DFT results

compound & space group & functional & remark & formation energy [eV per atom] \\
\hline
Cu$_2$CdSnSeTe$_3$ & P1 & MACE-MPA-0 (machine-learned potential) & - & -0.3 \\
Mg2Mn2RuAu & P6222 & PBE & - & 0.1 \\
Nb$_4$VB$_6$ & Cmmm & r2SCAN & - & -0.8 \\
TaTiIr$_{10}$ & Pmmm & r2SCAN & - & -0.5 \\
CdHg4Se5 & I-4 & r2SCAN & - & -0.3 \\
FeV$_2$TeS$_5$ & Cm & r2SCAN & doubtful: it includes the strain energy of another functional's geometry & -0.6 \\
Pb$_2$SeS$_3$ & Pmc2$_1$ & PBEsol & - & -0.3 \\
TiSn$_2$Se$_6$ & R$\bar{3}$ & r²SCAN+rVV10 & doubtful: it includes the strain energy of another functional's geometry & -0.7 \\
LaAs$_2$O$_4$I & P4/mmm & PBEsol & - & -1.7 \\
CdSnCl$_6$ & P312 & WC & - & -1.0 \\
HCdOF & Pmn2$_1$ & SevenNet-0 (machine-learned potential) & - & -1.5 \\
Hf$_4$SnC$_2$As & P$\bar{6}$m2 & PBEsol & - & -1.0 \\